Task: estimate the r2SCAN result for Zr<sub>7</sub>NbPd<sub>2</sub> in #38 (remark: doubtful: the cell and its end members may not have kept one structure).
Answer: Nb<sub>4</sub>Pd–Zr<sub>4</sub>Pd mixing energy (Fmmm endmembers as reference) 16.22 meV atom⁻¹